Simulation summary

Q: What does HSE06 give for Mn on Ga's site in InGaZnO4 (P2/m) (with its cations ordered, net spin 2 μB at charge +2 and 3 μB at charge +1) (remark: such values missed their lab check)?
A: The effective vibrational energy ħΩ of the charge +2 state along the +2/+1 configuration coordinate is 35 meV, the E(q = +1, R_eq of q = +2) − E(q = +1, R_eq of q = +1) is 1.30 eV, the Huang-Rhys parameter for charge state +1, from the relaxed geometry of charge state +2 is 32, the effective vibrational energy ħΩ of the charge +1 state along the +2/+1 configuration coordinate is 37 meV and the full width at half maximum of the emission band at 0 K for electron capture at charge +2 is 0.58 eV.

Task: estimate the r²SCAN result for Li_Hf in monoclinic hafnium oxide (P2_1/c, #14) (net spin 0 μB at charge -1 and 1 μB at charge -2, in a metastable form at charge -2) (remark: one charge is never the lowest (negative U); one vibration describes it poorly; such values missed their lab check).
Answer: effective vibrational energy ħΩ of the charge -1 state along the -1/-2 configuration coordinate 85 meV, Huang-Rhys parameter for charge state -2, from the relaxed geometry of charge state -1 110 and effective vibrational energy ħΩ of the charge -2 state along the -1/-2 configuration coordinate 33 meV